KMnSe2 (space group I-4m2); PBEsol; density of states within about 0.2 eV of the Fermi energy 0.400 states/eV per atom; mean Fermi speed 3.489 10⁵ m/s; spin polarization P close to the Fermi level 99.96 %; maximum local spin moment 3.648 Bohr magnetons
Sb2S (space group P4/nmm); r²SCAN+D3(BJ); density of states within about 0.2 eV of the Fermi energy 0.422 states/eV per atom
TaZrN (space group P4/nmm); PBEsol; density of states within about 0.2 eV of the Fermi energy 0.676 states/eV per atom; arithmetic mean of the Voigt and Reuss shear moduli 72.60 GPa; Hill-averaged Young's modulus 195.0 GPa; elastic stiffness constant C11 351.3 GPa; elastic stiffness constant C12 186.2 GPa; elastic stiffness constant C13 136.8 GPa
BaScZn (space group P4/mmm); LDA; density of states within about 0.2 eV of the Fermi energy 1.299 states/eV per atom
IrPt2Sn (space group P4/mmm); LDA; density of states within about 0.2 eV of the Fermi energy 0.536 states/eV per atom; mean Fermi speed 3.488 10⁵ m/s
TaPt2 (space group Immm); HSE06; density of states within about 0.2 eV of the Fermi energy 0.418 states/eV per atom; mean Fermi speed 7.433 10⁵ m/s; arithmetic mean of the Voigt and Reuss shear moduli 116.0 GPa; Hill-averaged Young's modulus 305.8 GPa; Poisson's ratio (Hill) 0.318; longitudinal sound speed in the polycrystalline material 4.646 km/s
2H-tantalum disulphide, -1.5% biaxial strain parallel to (0001); LDA; density of states within about 0.2 eV of the Fermi energy 0.738 states/eV per atom; strain energy Es 7.467 meV atom⁻¹; mean biaxial stress (tension positive) -4.465 GPa
HfZr4 (space group Immm), -1% biaxial strain parallel to (010); PBEsol; density of states within about 0.2 eV of the Fermi energy 0.919 states/eV per atom; strain energy Es 2.773 meV atom⁻¹; mean biaxial stress (tension positive) -2.065 GPa
InB3N2Sb2 (space group P-4m2); r2SCAN; density of states within about 0.2 eV of the Fermi energy 0.144 states/eV per atom
TiTaAgAl (space group Pmmm); r2SCAN; density of states within about 0.2 eV of the Fermi energy 0.731 states/eV per atom; mean Fermi speed 3.936 10⁵ m/s; directionally averaged bare plasma frequency 4.564 eV; directionally averaged resistivity–mean free path product 11.23 10⁻¹⁶ Ω m²
Rh3PdGa2 (space group P-3m1); PBEsol; density of states within about 0.2 eV of the Fermi energy 0.652 states/eV per atom; arithmetic mean of the Voigt and Reuss shear moduli 60.79 GPa; Hill-averaged Young's modulus 167.0 GPa; elastic stiffness constant C11 324.8 GPa; elastic stiffness constant C12 205.2 GPa; elastic stiffness constant C13 135.1 GPa
Ga2Sb (space group P63/mmc), uniaxial strain ∥ [0001]: +1.2%; optB86b-vdW; density of states within about 0.2 eV of the Fermi energy 0.413 states/eV per atom
Sr4PtAu (space group P4/mmm); LAK; density of states within about 0.2 eV of the Fermi energy 0.618 states/eV per atom
Mg2SbN (space group R-3m); PBEsol; density of states within about 0.2 eV of the Fermi energy 0.132 states/eV per atom; arithmetic mean of the Voigt and Reuss shear moduli 38.25 GPa; Hill-averaged Young's modulus 98.60 GPa; elastic stiffness constant C11 192.2 GPa; elastic stiffness constant C12 66.19 GPa; elastic stiffness constant C13 15.09 GPa
LaIn2Al2 (space group I4/mmm); PBEsol; density of states within about 0.2 eV of the Fermi energy 0.517 states/eV per atom; directionally averaged bare plasma frequency 4.907 eV; Drude plasma frequency for light polarized in the basal plane 4.706 eV; intraband plasma frequency ωp (E ∥ c) 5.285 eV; directionally averaged resistivity–mean free path product 14.05 10⁻¹⁶ Ω m²; bulk resistivity × MFP, basal plane 15.57 10⁻¹⁶ Ω m²
PdF3 (palladium(II) hexafluoropalladate(IV)) (space group R-3c); TASK; density of states within about 0.2 eV of the Fermi energy 0.579 states/eV per atom